Task: estimate the r²SCAN+rVV10 result for P42/mnm MgF2(101) on Cmc21 Mg2PN3(100).
Answer: W_sep 1.80 J m⁻², minimum distance across the interface d_min 1.93 Å and interface dipole potential step ΔV 1.51 eV